Simulation summary

At the r²SCAN with HSE06 band edges level, N on O's site in cubic SrTiO3 (Pm-3m) (remark: The perfect crystal gains by a distortion that a defect or a carrier set off in another calculation, so it is probably unstable at 0 K, and these numbers are for the undistorted form) shows a (+3/+2) level relative to the valence band maximum of 1.09 eV and a (+3/+2) level's depth below the conduction band minimum of 2.25 eV.
At the HSE06 level, an Al-on-Be substitution in BeCN2 (I-42d, #122) shows a (+1/−1) level relative to the valence band maximum of 3.65 eV, a (+1/−1) level's depth below the conduction band minimum of 2.16 eV, a (−1/−3) level relative to the valence band maximum of 4.97 eV and a (−1/−3) level's depth below the conduction band minimum of 0.83 eV.